DFT results

| Crystal | Symmetry | Case | Functional | Result |
|---|---|---|---|---|
| GaF3 | P6_3/mmc, #194 | - | r2SCAN+D4 | net magnetization 0.00 μB/atom |
| La4GaTe3 | Pm-3m, #221 | - | r2SCAN+rVV10 | K0 59 GPa |
| LaIrO3 | Pnma | - | HSE06 | enthalpy of formation -2.13 eV atom⁻¹ |
| La3Ga5SnO14 | P321, #150 | Zn atom occupying a Ga lattice site (Zn(Ga)) | r2SCAN, against HSE06's band edges | energy separation between the deepest defect level and the nearest band edge 1.33 eV; depth of the impurity acceptor level above the top of the valence band 1.33 eV |
| CoNiSn3 | P3m1, #156 | - | r²SCAN | mass per unit volume 8.75 g/cm^3; formation energy ΔEcp relative to the most competing phases 203 meV/atom; E_coh 3.68 eV atom⁻¹; DOS at EF 0.78 per eV per atom |
| BiInSn6Te8 | Pm | - | r²SCAN | mass per unit volume 6.49 g/cm^3; formation energy ΔEcp relative to the most competing phases 32 meV/atom; E_coh 2.91 eV atom⁻¹; DOS at EF 0.05 per eV per atom |
| Ca2Lu6Hf2Te15 | P-1 | - | r²SCAN | K0 24 GPa |
| Be4CdPo3Te2 | Imm2 | - | r²SCAN | net magnetization 0.00 μB/atom |
| LiGa3Al2Te2Se6 | C2, #5 | - | r2SCAN+rVV10 | mass per unit volume 4.62 g/cm^3; formation energy ΔEcp relative to the most competing phases 33 meV/atom; E_coh 3.62 eV atom⁻¹ |
| Li2MoO4 | I-42d, #122 | - | r²SCAN | shear modulus G 23 GPa; Young's modulus of elasticity 59 GPa |
| LiY7Ni7TiF40 | P1 | - | r2SCAN+U | mass per unit volume 3.93 g/cm^3; formation energy ΔEcp relative to the most competing phases 89 meV/atom |
| Be4TeSe3 | P3m1, #156 | (11-20) face | r2SCAN+rVV10 | IP 5.54 eV |